GaPt6V [P4/mmm] by r²SCAN → highest spin moment in any atom-centred sphere 1.37 μ_B
Zn3Co4V [I4/mmm] by r²SCAN → highest spin moment in any atom-centred sphere 1.30 μ_B, energy change from the most favourable altermagnetic order to the most favourable competing order -45 meV per magnetic atom